DFT results

ruthenium (No. 225), shear displacement of 1/2[1-10] across the (111) slip plane by LDA on r2SCAN geometries (remark: not checked against measurements; the true top may lie between two points) -> γ_usf, relaxed parallel as well as perpendicular to the slip plane 607 mJ/m²
In-Ga-Zn oxide (amorphous, 2:1:2 metal atomic ratio), O atom (bonded to 2 In, 1 Ga and 1 Zn at 1.91 to 2.25 Å), quenched sample no. 3, free of defects by DFT-r2SCAN (remark: such values missed their lab check; a learned potential made the glass) -> ¹⁷O quadrupolar coupling constant C_Q 1.92 MHz, quadrupolar asymmetry 0.57
YAG (YAG), point defect B_Y, under the most favourable growth conditions for the dopant, Δμ_B = -5.15 eV and Δμ_Y = -8.43 eV relative to the elemental phases by r2SCAN with HSE06 band edges + a polaron self-interaction correction (remark: not checked against measurements) -> formation energy in the +1 charge state with the Fermi level at the valence band maximum 2.04 eV
zirconium disilicide (No. 63), exchange of a host Si atom with a neighboring Si vacancy, Si(4c) → Si(4c), d = 3.47 Å, jump vector (0, 0.2, -0.5) in units of a, b, c, shortest Si-Si distance 2.39 Å at the initial site and 2.60 Å at the final site, Si being the nearest neighbor at both by LAK + a wind-force scattering model (remark: the same calculation in r2SCAN missed its lab check; the scattering model may not suit this case; its sign is often wrong in transition metals) -> wind effective charge–resistivity product K for current along the hop direction (negative if the atom is pushed with the electrons) -33 μΩ·cm
Cu (fcc) sigma-7 (321)[-111] symmetric tilt grain boundary with Mn solute, one segregated atom for every 0.96 nm² of boundary by RPBE (remark: only its sign in r2SCAN was checked against measurements) -> change in ideal work of separation per segregant atom, Rice-Wang thermodynamic model, segregant at its most favourable site on either fracture surface (negative if embrittling) 0.39 eV
In-Ga-Zn oxide (amorphous, 1:4:1 metal atomic ratio), O atom (neighbours Ga at 1.83 Å (which has 4 O), Ga at 1.86 Å (4 O); H at 2.22 Å; 2.22 Å from the defect) at interstitial H (charge 0; as H on metal; nearest metals Zn at 1.7 Å, Ga at 2.1 Å, Ga at 2.6 Å, Ga at 2.7 Å and Ga at 3.1 Å) by DFT-r2SCAN (remark: a learned potential made the glass; this form is never the stable one in HSE06) -> isotropic hyperfine interaction constant of the ¹⁷O nucleus -32.7 MHz, ¹⁷O hyperfine coupling Axx (smallest-magnitude principal value) -17.3 MHz, principal ¹⁷O hyperfine coupling constant of intermediate magnitude -17.7 MHz, largest-magnitude principal value of the ¹⁷O hyperfine tensor -63.2 MHz
hydroxylated monoclinic HfO2(-111) surface bearing 2.3 terminal OH/nm² and 2.3 bridging OH/nm², after 3.1 OH/nm² were substituted by Br, periodic surface cell, 1.31 nm² in area by r2SCAN+rVV10 -> average Bader charge on added Br atoms coordinated to 2 Hf -0.68 e, d_Br-Hf (avg.), added Br bound to 2 Hf 2.887 angstrom
an isolated pair of neutral Ga and Zr atoms, lowest electronic state found, classical scattering by the repulsive part of the potential, by centre-of-mass energy by scalar-relativistic CCSD(T) (remark: not checked against measurements; less sure, as one determinant describes the pair poorly) -> σMT(E = 100 eV) 4.28 Å², σMT(E = 300 eV) 2.61 Å², σMT(E = 1000 eV) 1.42 Å², σMT(E = 3000 eV) 0.761 Å²
polar orthorhombic ZrO2 (space group 29) with a cation-site Ge fraction of 6.25%, (001) epitaxial film, -3% biaxial strain, alloy modeled by one Zr30Ge2O64 SQS by DFT-r2SCAN (remark: not checked against measurements) -> a 5.159 angstrom, lattice parameter b 4.901 angstrom, cell length c 5.179 angstrom
interstitial H near the SiO2/Si0.5Ge0.5(001) interface, with Si0.5Ge0.5 strained to match Si, z = 8.4 Å into Si0.5Ge0.5 from interface 1, at charge +1 1 Ge and 1 Si neighbours, at charge -1 1 Si neighbours by DFT-HSE06 (remark: one site in one model) -> net magnetic moment (spin only) in charge state +1 0.00 μB, shortest bond length of the H atom, to Si, charge state +1 1.568 angstrom, IAO charge on the hydrogen atom (q = +1) -0.12 e
tetragonal SnO2 (P42/mnm) doped with 8.6×10²⁰ cm⁻³ Ti (3.12% of the Sn sites), periodically repeated neutral dopants, lattice constants fixed at the undoped r2SCAN values, no SOC by TASK on r2SCAN geometries (remark: not checked against measurements) -> number of mobile carriers per dopant in the bands of the host 0.00
amorphous CaMgSi2O6 network, reaction Si-O + H2O → Si-OH + H-O of one molecule with one Si-O bond, at one 1.61 Å bond picked for a low transition state, with the attacked Si bonded to 4 O, and the leaving O to 1 Si and 3 Ca at angles of 94°, 105° and 136° to the bond, with the molecule beside it, before it reacts by r2SCAN+rVV10 (remark: a learned potential made the glass; other bonds change too) -> Si–O distance for the scissile bond (attacked to departing atom) 1.61 angstrom, Si···O separation of the attacked centre and the guest molecule's O 3.31 angstrom, distance of the transferred hydrogen atom from the molecule's oxygen atom 1.06 angstrom, distance between the leaving O and the transferred H 1.36 angstrom